Simulation summary

We ran GGA-PBEsol on Au5Zn4Al in P4/mmm and found that its E_form is -0.3 eV per atom.
When ordered WRu3Si1.5Ge0.5 in I4mm is calculated with r²SCAN, the E_form is -0.4 eV per atom.